Simulation summary

Ga-site Re (Re_Ga) in CuAu-I Ga₀.₅Al₀.₅As (alloy with ordered site occupancies) was studied in r2SCAN, where its minimum Re–As interatomic distance in charge state -1 equals 2.41 Å and its off-center displacement of Re (charge state -1) equals 0.04 Å. An F atom (bonded to 3 La of the surface; F-surface La 2.46 to 2.59 Å) of reacted XeF2 (split into Xe (on La) and 2 × F (on La)) on clean h-La₂O₃(0001) surface (coverage 0.83 × 10¹⁴ cm⁻²) was studied in r²SCAN on r²SCAN+rVV10 geometries (remark: other products may be lower; a little less sure, as it converged slowly), where its Bader charge on core-ionised F, counting the hole's positive charge equals -0.03 e and its adsorbate's uptake of Bader electrons in response to core ionisation (overstates the charge transfer) equals 0.19.